Crystal  Symmetry  System  Method  Remark  Result
Cu2SnS3  Imm2  (010) surface, 11.4 Å film  HSE06 hybrid DFT  doubtful: it includes the strain energy of another functional's geometry  surface energy γ 0.3 J m-2
Ir5In2Sn5  I4mm  -  GAM  doubtful: the average over energy may be far from the value at the Fermi level itself, and can even change the other way  DOS near EF (about ±0.4 eV) 0.404 states/eV per atom
IrCoGe4  P4/mmm  (101) surface, 13.3 Å film  DFT-LDA  doubtful: it includes the strain energy of another functional's geometry  surface energy γ 1.1 J m-2
(010)-oriented V₂TiC₂ surface  #71  4.0 Å thick film  HSE06 hybrid DFT  doubtful: it includes the strain energy of another functional's geometry  surface energy γ 2.5 J m-2
GaAcF₆  #166  -  GAM  doubtful  hole eff. mass (directional harmonic avg.) 2.765 m0
Ga₄AgAu₃Sr₂  #21  In_Au defect (5-fold site), substitution level 1/9  DFT-LDA  doubtful: it includes the strain energy of another functional's geometry  energy of substitution 0.7 eV
Cd3Hg2S4Se  I-4m2  -  DFT (PBEsol)  -  VRH shear modulus G 16.24 GPa; VRH Young's modulus 44.64 GPa; elastic stiffness c11 86.93 GPa; elastic stiffness c12 37.82 GPa; elastic stiffness c13 52.96 GPa; elastic stiffness c33 69.95 GPa
rhombohedral AlLaO₃  #167  B_Al defect, substitution level 1/8  DFT (PBEsol)  -  energy of substitution 3.9 eV
(110)-oriented AlRu₄Nb₃ surface  #123  6.5 Å thick film  r2SCAN meta-GGA  -  surface energy γ 2.3 J m-2
(11-20)-oriented CuGePSe surface  #160  9.6 Å thick film  DFT-LDA  -  ionisation energy 4.9 eV
(110)-oriented Zn₂ZrSc surface  #123  11.5 Å thick film  BLYP  -  surface energy γ 1.2 J m-2
In₃AgAuPtY₃  #143  Inᵢ× defect, 27-atom cell, chemical potentials of the pure elements  r²SCAN+SOC  doubtful: it includes the strain energy of another functional's geometry  formation enthalpy 2.4 eV
(001)-oriented CoAsTe surface  #198  11.8 Å thick film  HSE06 hybrid DFT  -  theoretical band gap 0.9 eV
(110)-oriented Sn₅Te₆ surface  #12  12.4 Å thick film  r2SCAN meta-GGA  -  mean nearest-neighbour (NN) spacing 2.968 Å; z_max − z_min of the slab's atomic positions 11.31 Å; minimum distance between any two atoms 2.928 Å
(11-20)-oriented ordered Cd₀.₇₅Zn₀.₂₅S surface  #160  4.0 Å thick film  HISS  -  ionisation energy 7.0 eV
Al₁₂NiCu  #148  -  PET-OMat-S (machine-learned potential)  -  heat of formation -0.1 eV atom⁻¹
Ga₃In₂As₃Sb₂  #8  Ge_As defect (site 1 of 3), substitution level 1/9  HSE06 hybrid DFT  -  theoretical energy separation between the highest filled and lowest empty states 0.000 eV; theoretical max. energy gap near EF 0.251 eV
Ni₄Zr₃Si₄  #71  Ti_Zr defect (12-fold site), substitution level 1/9  r²SCAN+rVV10  -  DOS near EF (about ±0.4 eV) 0.390 states/eV per atom
Ni₃CoZr₂Ge₃  #38  -  PET-OMat-S (machine-learned potential)  -  Debye temperature from elastic constants 359.1 K
In5AlP4As2  Pm  neutral Al-on-P antisite (site 4 of 4), 24-atom cell  SCAN  -  theoretical max. energy gap near EF 0.235 eV; theoretical energy separation between the highest filled and lowest empty states 0.000 eV
Nb₃CaBa₄O₁₂  #229  Zr_Nb defect, substitution level 1/6  DFT (PBEsol)  -  energy of substitution -2.0 eV
NiTiSrAs₂  #119  -  DFT (PBEsol)  -  bulk modulus B 72 GPa
VPd14Ga  P4/mmm  neutral V-on-Pd antisite (site 5 of 5), 32-atom cell, from the pure elements  r2SCAN meta-GGA  -  formation enthalpy -0.9 eV
(001)-oriented Ga₄IrCa surface  #51  20.7 Å thick film  r2SCAN meta-GGA  -  DOS near EF (about ±0.2 eV) 0.334 states/eV per atom
Sn₃Cu₂Au  #194  V_Au× defect, 36-atom cell, chemical potentials of the pure elements  SG4  doubtful: it includes the strain energy of another functional's geometry  formation enthalpy 1.1 eV
(100)-oriented CuYbAs₂ surface  #129  5.8 Å thick film  r2SCAN meta-GGA  doubtful  surface energy γ 1.2 J m-2
Y₄Si₃  #220  -  r2SCAN meta-GGA  -  unit-cell parameter a 8.796 Å
Mg2AuGaSe4  I-42m  (100) surface, 11.9 Å film  HSE06 hybrid DFT  -  ionisation energy 6.6 eV
ScZrSi  P4/nmm  neutral Zr-on-Sc antisite, 24-atom cell  r2SCAN meta-GGA  -  DOS near EF (about ±0.4 eV) 0.724 states/eV per atom
(010)-oriented Y₂GeAs surface  #63  11.1 Å thick film  PET-MAD-S 1.6 (machine-learned potential)  -  surface energy γ 0.8 J m-2
AuAgCs₁₀O₄Te₂  #139  -  HSE06 hybrid DFT  -  theoretical band gap 2.2 eV
MoW₄Ta₃  #146  W_Ta× defect, 32-atom supercell  r2SCAN meta-GGA  -  DOS near EF (about ±0.4 eV) 0.695 states/eV per atom